First-principles data

| Crystal | Case | Functional | Remark | Result |
|---|---|---|---|---|
| an isolated pair of neutral O and Zn atoms | lowest electronic state found, relative to the separate atoms | scalar-relativistic r2SCAN | not checked against measurements | interaction energy (0.9 Å apart) 50.22 eV; interaction energy (1 Å apart) 28.84 eV; interaction energy (1.1 Å apart) 15.61 eV; interaction energy (1.2 Å apart) 7.608 eV; interaction energy (1.3 Å apart) 2.926 eV; interaction energy (1.4 Å apart) 0.326 eV |
| isolated neutral N–Nb atom pair | lowest electronic state found, relative to the separate atoms | scalar-relativistic MP2 | not checked against measurements | interaction energy (1.4 Å apart) -4.271 eV; interaction energy (1.5 Å apart) -6.178 eV |
| an isolated pair of neutral Si and Zr atoms | lowest electronic state found, relative to the separate atoms | scalar-relativistic PBE0 | not checked against measurements | interaction energy (0.2 Å apart) 10364.4 eV; interaction energy (0.25 Å apart) 6363.1 eV; interaction energy (0.3 Å apart) 4145.3 eV; interaction energy (0.35 Å apart) 2853.7 eV; interaction energy (0.4 Å apart) 2055.7 eV; interaction energy (0.45 Å apart) 1513.0 eV |
| isolated neutral V–Y atom pair | lowest electronic state found, relative to the separate atoms | scalar-relativistic ωB97M-V | not checked against measurements | interaction energy (0.25 Å apart) 9367.8 eV; interaction energy (0.3 Å apart) 6200.2 eV; interaction energy (0.35 Å apart) 4212.1 eV; interaction energy (0.4 Å apart) 2894.4 eV; interaction energy (0.45 Å apart) 2066.5 eV; interaction energy (0.5 Å apart) 1521.1 eV |